DFT results

orthorhombic PtPd<sub>5</sub>Si<sub>3</sub> [Amm2] by PBE → theoretical electronic band gap 0.00 eV
rhombohedral Nb<sub>2</sub>Si<sub>3</sub>C<sub>5</sub> [R3m] by LDA → theoretical electronic band gap 0.00 eV